First-principles data

[r2SCAN, harmonic] rhombohedral PbLa3O6 (R-3), element: Pb: root-mean-square displacement of Pb along one axis at 298 K by r2SCAN = 0.089 Å